Calculations on gaseous SeBr (name: selenium monobromide) with binary-encounter-Bethe (BEB) theory on G0W0 levels//ωB97X-D3(BJ) (remark: not checked against measurements) yield a total cross section for ionization by electron impact at 10 eV of 0.178 Å², a total cross section for ionization by electron impact at 12 eV of 0.799 Å², a total cross section for ionization by electron impact at 15 eV of 2.36 Å², a total cross section for ionization by electron impact at 20 eV of 4.60 Å², a total cross section for ionization by electron impact at 30 eV of 7.19 Å² and a total cross section for ionization by electron impact at 50 eV of 8.74 Å². Calculations on an O atom (neighbours Zn at 2.02 Å (which has 5 O), Zn at 2.13 Å (5 O), In at 2.17 Å (5 O), In at 2.19 Å (5 O); 2.45 Å from the defect) at an O vacancy (charge 0; the missing O was bonded to 2 In and 3 Zn; nearest metals Zn at 2.0 Å, In at 2.0 Å, Zn at 2.1 Å, In at 2.2 Å and Zn at 2.5 Å) in a-InZnO (In:Zn = 1:2) (1 eV broadening, energies calibrated against the measured ZnO peak) with LAK with a full core hole on r2SCAN geometries (remark: such values missed their lab check; a learned potential made the glass; it may ionize in a larger cell) yield an oxygen K-edge photoabsorption onset (defined by σ reaching 0.25 Mb) of 531.29 eV, a center of gravity of the O K-edge absorption from 528 to 548 eV of 538.52 eV, an energy of the 1st of 2 peaks in the oxygen K-edge X-ray absorption spectrum of 533.4 eV and an O K-edge absorption peak energy (2nd of 2 peaks) of 540.2 eV. With r2SCAN, we obtain for O interstitial in 2:1:1 (In:Ga:Zn) amorphous In-Ga-Zn oxide (EF = E_CBM, μ = ½E(O₂)) (remark: a learned potential made the glass; not checked against measurements, and a related check on crystals missed) a formation energy standard deviation among defect sites, charge -2 of 0.35 eV. Calculations on CH3OH adsorbed on Ru(10-15) precovered with 1.2 chd per nm² (1.69 nm² cell, chd: 1,3-cyclohexadiene) with RPBE//rev-vdW-DF2 (remark: the same calculation in rev-vdW-DF2 missed its lab check on clean surfaces; the clean surface's cell may differ in width) yield an adsorption energy difference from the bare surface (positive if weaker) of 0.27 eV.